Calculated properties

Within vdW-DF-C09, BaPtP in No. 198 (+3% uniaxial strain along [111], other dimensions held) is found to have a density of states within about 0.4 eV of the Fermi level of 0.406 states/eV per atom.
platinum diselenide in No. 205 (at 3 GPa) was studied in DFT (PBEsol), where its density of states within about 0.4 eV of the Fermi level equals 0.563 states/eV per atom.